{"formula": "Al4SbAs3", "sg": "P-43m", "case": "+1.5% biaxial strain in the (001) plane", "xc": "PBEsol", "ρ [g/cm³]": 3.808, "nearest-neighbor distance averaged over all atoms [Å]": 2.511, "d_min(As–first shell) [Å]": 2.496, "largest As–ligand distance in the first coordination shell [Å]": 2.498, "ε_zz (z normal to the (001) plane) [%]": -1.555}
{"formula": "Hg₄CsAs₃", "sg": "P4/mmm", "xc": "PBE", "ρ [g/cm³]": 8.226, "nearest-neighbor distance averaged over all atoms [Å]": 2.954}